With DFT (LDA), we obtain for tetragonal Ca3MgIn4 (#123) (remark: doubtful: it includes the strain energy of another functional's geometry) a formation energy of -0.45 eV/atom. With hybrid DFT (HSE06), we obtain for monoclinic Nb2WMo8 (#12) (remark: doubtful: it includes the strain energy of another functional's geometry) a formation energy of -0.06 eV/atom. Calculations on post-perovskite MgGeO3 with DFT (PBEsol) yield a formation energy of -2.10 eV/atom. When MgGeO3 (phase not stated) is measured, the formation enthalpy is -1208.3 kJ/mol (298 K). Calculations on Al5N2PSbAs (Cm) with DFT (r2SCAN) yield a formation energy of -0.62 eV/atom. With optB88-vdW, we obtain for monoclinic ordered Ga0.625Al0.375As0.5Sb0.5 (#8) (remark: doubtful: it includes the strain energy of another functional's geometry) a formation energy of -0.28 eV/atom. Calculations on monoclinic Cr2Cu2SbS6 (#12) with r2SCAN+rVV10 yield a formation energy of -0.62 eV/atom. With DFT (PBEsol), we obtain for Sr2MgS2I2 (I4/mmm) a formation energy of -1.82 eV/atom. With rev-vdW-DF2, we obtain for monoclinic Ga2AlTe3 (#12) a formation energy of -0.35 eV/atom. With PET-OMat-S (machine-learned potential), we obtain for tetragonal Hf3MnIr2 (#123) a formation energy of -0.73 eV/atom. With TM, we obtain for monoclinic ordered Sc3As2Se0.5S0.5 (#5) (remark: doubtful: it includes the strain energy of another functional's geometry) a formation energy of -1.61 eV/atom. Calculations on monoclinic CuNbO3 (#14) with SevenNet-0 (machine-learned potential) yield a formation energy of -1.84 eV/atom. With DFT (PBEsol), we obtain for Hf3Zr3CoAl2 (P-62m) a formation energy of -0.33 eV/atom.